Calculated properties

compound; symmetry; case; theory; remark; me* [m₀]; measured
alpha-NaH2N; -; +3% uniaxial strain along [001]; mBJ; -; 0.63; -
YNbO4; Imm2, no. 44; -; PBE; -; 1.17; -
HfSn2SiO8; Pmmm; -; rSCAN; -; 0.31; -
GeSn2N4; P21/m, no. 11; -; PBEsol; -; 0.13; -
Nb2SnO6; P-3m1, no. 164; at 2 GPa; r2SCAN; doubtful; 1.36; -
GeCP2H5I3; Amm2, no. 38; on the lattice of SnCP2H5I3; r2SCAN; -; 0.41; -
Hf3ZrS4Se4; P3m1; +2.4% biaxial strain in the (0001) plane; r2SCAN; -; 0.67; -
8H-SiC; P63mc; -4.5% uniaxial strain along [0001]; r2SCAN; -; 0.38; unstrained SiC (α, P63mc): electron mass = 0.6 m_e (averaged effective mass)
Sn3SiO8; C2/m; -; PBEsol; -; 0.22; -
pyrochlore In2Ge2O7; -; at 6 GPa; r2SCAN; -; 0.23; -
ZrGeSi2O8; C2/m, no. 12; at 6 GPa; MS2; -; 0.99; -
LiZnNbO4; P4122; -0.8% uniaxial strain along [001]; vdW-DF-cx; -; 0.91; -
Na3AuBr4; I4/mmm; -; PBE; -; 0.40; -
Ga5PAs4; R3m, no. 160; -; r2SCAN; -; 0.07; -
NiO; R-3m, no. 166; -; PBEsol+U; -; 0.29; -
Cs3La3Si2Cl4; Cc, no. 9; -; r2SCAN; doubtful; 3.37; -